Calculated properties

[rev-vdW-DF2] S8 Sn2 Ta1 Ti1 [P2/m], nanosheet, 3 layers thick: density of states N(E) averaged over approximately EF ± 0.2 eV = 0.193 states/eV per atom
[PBEsol] N2 Nb1 O1 Y1 [Pmc2_1]: conduction-band effective mass = 1.00 m_0